DFT results

Calculations on the reaction Zr* + 4 F* + 4 Si(CH3)3(OCH3)(g) → Zr(OCH3)4(g) + 4 SiF(CH3)3(g) at the added Zr atom (originally bonded to 6 F) on β-ZrF4(100) with one added ZrF4 unit (1.54 nm² cell) with ωB97M-V//r²SCAN+rVV10 (remark: r2SCAN+rVV10 missed its lab check on which materials etch) yield an overall reaction energy per atom removed of 1.82 eV. With HSE06-D3(BJ)//r²SCAN+rVV10, we obtain for the reaction Cu* + Cl* + THF(g) → Cu vacancy + CuCl(THF)(g) at a top Cu atom (originally bonded to 3 Cl) on CuCl(110) slab (cell area 1.60 nm²) (remark: not checked against measurements; the whole slab distorted, so it may not be the real surface) an overall reaction energy per atom removed of 1.54 eV. With rev-vdW-DF2//r²SCAN+rVV10, we obtain for the reaction In* + 3 F* + Htfac(g) → In vacancy + InF2(tfac)(g) + HF(g) (tfac = trifluoroacetylacetonate) at a top In atom (originally bonded to 3 O and 3 F) on fluorinated bixbyite In2O3(111), F areal density 3.4 × 10¹⁴ cm⁻² (cell area 1.78 nm²) (remark: r2SCAN+rVV10 missed its lab check on which materials etch) an overall reaction energy per atom removed of 4.86 eV. With rev-vdW-DF2//r²SCAN+rVV10, we obtain for the reaction Zr* + 4 F* + DME(g) → ZrF4(DME)(g) (DME = 1,2-dimethoxyethane) at the added Zr atom (originally bonded to 6 F) on β-ZrF4(100) slab with one ZrF4 unit added (cell area 1.54 nm²) (remark: not checked against measurements) an overall reaction energy per atom removed of 0.15 eV. Calculations on the etch reaction CrF3(s) + 2 CH4(g) → CrF(CH3)2(g) + 2 HF(g) of bulk CrF3 (R-3c) with ωB97M-V//r²SCAN+rVV10 (remark: only r2SCAN+rVV10 has a lab check's verdict) yield an overall reaction energy per atom removed of 6.82 eV. With RPBE//r²SCAN+rVV10, we obtain for the etch reaction 1/2 Sc2O3(s) + 3 Hhfac(g) → Sc(hfac)3(g) + 1.5 H2O(g) of Sc2O3 (bulk) (Ia-3) (remark: only r2SCAN+rVV10 has a lab check's verdict; the last uptake includes an O atom's return to its site) an overall reaction energy per atom removed of -0.78 eV. With ωB97M-V//r²SCAN+rVV10, we obtain for the reaction Ni* + 2 Cl* + NMe3(g) → NiCl2(NMe3)(g) at the added Ni atom (originally bonded to 4 Cl) on NiCl2(10-14) carrying one additional NiCl2 formula unit (cell area 1.44 nm²) (remark: not checked against measurements) an overall reaction energy per atom removed of 0.03 eV. Calculations on the reaction Ti* + 4 CH3SH(g) → Ti vacancy holding 4 H + Ti(SCH3)4(g) at a top Ti atom (originally bonded to 5 O) on (110)-oriented rutile TiO2 with a bare surface (cell area 1.15 nm²) with r²SCAN+rVV10 (remark: this method missed its lab check on which materials etch; sensitive to the slab's thickness) yield an overall reaction energy per atom removed of 0.55 eV. Calculations on the reaction Co* + 2 HCl(g) + 2 NH3(g) → Co vacancy holding 2 H + CoCl2(NH3)2(g) at a top Co atom (originally bonded to 5 O) on adsorbate-free CoO(100) (cell area 1.42 nm²) with rev-vdW-DF2//r²SCAN+rVV10 (remark: not checked against measurements; a structure isn't fully relaxed; another spin state is close in energy; its electronic state is in doubt) yield an overall reaction energy per atom removed of -2.59 eV. With ωB97M-V//r²SCAN+rVV10, we obtain for the reaction Al* + 3 F* + 2 NH3(g) → Al vacancy + AlF(NH2)2(g) + 2 HF(g) at a top Al atom (originally bonded to 3 O and 3 F) on fluorinated α-Al2O3(0001), with 15.3 F per nm² (1.37 nm² cell) (remark: r2SCAN+rVV10 missed its lab check on which materials etch) an overall reaction energy per atom removed of 6.48 eV. With HSE06-D3(BJ)//r²SCAN+rVV10, we obtain for the reaction Ga* + 3 HCl(g) + 2 NMe3(g) → Ga vacancy holding 3 H + GaCl3(NMe3)2(g) at a top Ga atom (originally bonded to 3 O) on bare (010) surface of β-Ga2O3 (cell area 1.37 nm²) (remark: not checked against measurements; the surface is metastable, as it has a lower form) an overall reaction energy per atom removed of -6.26 eV. With r²SCAN+rVV10, we obtain for the reaction Al* + 3 F* + CH4(g) → Al vacancy + AlF2(CH3)(g) + HF(g) at a top Al atom (originally bonded to 6 F) on (01-12) surface of α-AlF3 at its hexacoordinate site (cell area 1.92 nm²) (remark: this method missed its lab check on which materials etch) an overall reaction energy per atom removed of 7.53 eV. Calculations on the reaction Hf* + 4 F* + 4 C2H6(g) → Hf vacancy + Hf(C2H5)4(g) + 4 HF(g) at a top Hf atom (originally bonded to 6 F) on amorphous HfOF2 (1.39 nm² cell) with RPBE//r²SCAN+rVV10 (remark: r2SCAN+rVV10 missed its lab check on which materials etch; one site of one small amorphous model) yield an overall reaction energy per atom removed of 10.91 eV. With r²SCAN+rVV10, we obtain for the reaction Zn* + 2 Cl* + H2O(g) → Zn vacancy + ZnCl(OH)(g) + HCl(g) at a top Zn atom (originally bonded to 4 Cl) on (100) surface of δ-ZnCl2 (cell area 1.82 nm²) (remark: this method missed its lab check on which materials etch) an overall reaction energy per atom removed of 3.55 eV. With ωB97M-V//r²SCAN+rVV10, we obtain for the etch reaction CoCl2(s) + N2H4(g) → CoCl2(N2H4)(g) of bulk CoCl2 (R-3m) (remark: only r2SCAN+rVV10 has a lab check's verdict) an overall reaction energy per atom removed of 1.13 eV. With RPBE//r²SCAN+rVV10, we obtain for the reaction Ni* + 2 HCl(g) + PMe3(g) → Ni vacancy holding 2 H + NiCl2(PMe3)(g) at a top Ni atom (originally bonded to 5 O) on adsorbate-free NiO(100) (cell area 1.38 nm²) (remark: not checked against measurements; a structure isn't fully relaxed; another spin state is close in energy) an overall reaction energy per atom removed of -1.45 eV. Calculations on the reaction Sn* + 4 F* + 3 Zn(C2H5)2(g) → Sn vacancy + SnF(C2H5)3(g) + 3 ZnF(C2H5)(g) at a top Sn atom (originally bonded to 5 O and 1 F) on fluorinated (110)-oriented rutile SnO2 with a surface fluorine concentration of 9.3 atoms nm⁻² (cell area 1.29 nm²) with rev-vdW-DF2//r²SCAN+rVV10 (remark: r2SCAN+rVV10 missed its lab check on which materials etch; sensitive to the slab's thickness) yield an overall reaction energy per atom removed of 2.86 eV. Calculations on the reaction Fe* + 3 Hhfac(g) → Fe vacancy holding 3 H + Fe(hfac)3(g) at a top Fe atom (originally bonded to 5 O) on pristine α-Fe2O3(01-12) (cell area 1.35 nm²) with HSE06-D3(BJ)//r²SCAN+rVV10 (remark: r2SCAN+rVV10 missed its lab check on which materials etch; another spin state is close in energy) yield an overall reaction energy per atom removed of -1.92 eV. With RPBE//r²SCAN+rVV10, we obtain for the etch reaction 1/2 Y2O3(s) + 3 CH3COOH(g) → Y(CH3COO)3(g) + 1.5 H2O(g) of Y2O3 (bulk) (Ia-3) (remark: only r2SCAN+rVV10 has a lab check's verdict) an overall reaction energy per atom removed of -0.22 eV. Calculations on the reaction Y* + 3 F* + 2 Hhfac(g) → YF(hfac)2(g) + 2 HF(g) at the added Y atom (originally bonded to 6 F) on YF3(010) with one added YF3 unit (1.66 nm² cell) with HSE06-D3(BJ)//r²SCAN+rVV10 (remark: r2SCAN+rVV10 missed its lab check on which materials etch) yield an overall reaction energy per atom removed of 1.91 eV. Calculations on the reaction Pd* + 2 Cl* + 2 N2H4(g) → Pd vacancy + PdCl2(N2H4)2(g) at a top Pd atom (originally bonded to 4 Cl) on α-PdCl2(110) (cell area 1.55 nm²) with rev-vdW-DF2//r²SCAN+rVV10 (remark: not checked against measurements) yield an overall reaction energy per atom removed of 0.69 eV. Calculations on the reaction Ag* + Cl* + CO(g) → Ag vacancy + AgCl(CO)(g) at a top Ag atom (originally bonded to 4 Cl) on AgCl(100) (1.81 nm² cell) with r²SCAN+rVV10 (remark: not checked against measurements; the whole slab distorted, so it may not be the real surface) yield an overall reaction energy per atom removed of 1.59 eV. With HSE06-D3(BJ)//r²SCAN+rVV10, we obtain for the etch reaction PbF2(s) + 2 Hacac(g) → Pb(acac)2(g) + 2 HF(g) of bulk PbF2 (Fm-3m) (remark: only r2SCAN+rVV10 has a lab check's verdict) an overall reaction energy per atom removed of 2.12 eV. With rev-vdW-DF2//r²SCAN+rVV10, we obtain for the reaction Ga* + 3 F* + 3 SiI4(g) → GaI3(g) + 3 SiFI3(g) at the added Ga atom (originally bonded to 6 F) on GaF3(01-12) carrying one additional GaF3 formula unit (cell area 2.01 nm²) (remark: r2SCAN+rVV10 missed its lab check on which materials etch) an overall reaction energy per atom removed of -1.05 eV. Calculations on the reaction Sn* + 4 F* + 4 H2(g) → Sn vacancy + SnH4(g) + 4 HF(g) at a top Sn atom (originally bonded to 6 F) on SnF4(001) slab (cell area 1.65 nm²) with HSE06-D3(BJ)//r²SCAN+rVV10 (remark: r2SCAN+rVV10 missed its lab check on which materials etch) yield an overall reaction energy per atom removed of 4.85 eV. With r²SCAN+rVV10, we obtain for the reaction Zn* + 2 F* + 2 CH3COOH(g) → Zn vacancy + Zn(CH3COO)2(g) + 2 HF(g) at a top Zn atom (originally bonded to 5 F) on ZnF2(110) (1.65 nm² cell) (remark: this method missed its lab check on which materials etch) an overall reaction energy per atom removed of 3.47 eV. With RPBE//r²SCAN+rVV10, we obtain for the reaction Ni* + 2 F* + 2 HI(g) → Ni vacancy + NiI2(g) + 2 HF(g) at a top Ni atom (originally bonded to 5 F) on NiF2(110) slab (cell area 1.20 nm²) (remark: r2SCAN+rVV10 missed its lab check on which materials etch) an overall reaction energy per atom removed of 1.03 eV. Calculations on the etch reaction CuCl2(s) + PF3(g) → CuCl2(PF3)(g) of CuCl2 (bulk) (C2/m) with rev-vdW-DF2//r²SCAN+rVV10 (remark: only r2SCAN+rVV10 has a lab check's verdict) yield an overall reaction energy per atom removed of 1.03 eV. Calculations on the etch reaction BaF2(s) + CO(g) → BaF2(CO)(g) of bulk BaF2 (Fm-3m) with r²SCAN+rVV10 yield an overall reaction energy per atom removed of 3.78 eV. With ωB97M-V//r²SCAN+rVV10, we obtain for the etch reaction CaO(s) + 2 Hhfac(g) → Ca(hfac)2(g) + H2O(g) of CaO (bulk) (Fm-3m) (remark: only r2SCAN+rVV10 has a lab check's verdict) an overall reaction energy per atom removed of -0.31 eV. With HSE06-D3(BJ)//r²SCAN+rVV10, we obtain for the etch reaction FeCl2(s) + pyridine(g) → FeCl2(py)(g) (py = pyridine) of FeCl2 (bulk) (C2/m) (remark: only r2SCAN+rVV10 has a lab check's verdict) an overall reaction energy per atom removed of 0.86 eV. Calculations on the reaction Si* + 4 Hacac(g) → Si vacancy holding 4 H + Si(acac)4(g) at a top Si atom (originally bonded to 4 O) on a-SiO2 with 1.4 free OH/nm² (cell area 1.45 nm²) with rev-vdW-DF2//r²SCAN+rVV10 (remark: r2SCAN+rVV10 missed its lab check on which materials etch; a state may be metastable; another Si also takes a fifth neighbour, which the equation doesn't show; one patch of a glass that a learned potential made; the site is in a strained three-membered ring; the surface is metastable, as it has a lower form) yield an overall reaction energy per atom removed of -1.07 eV.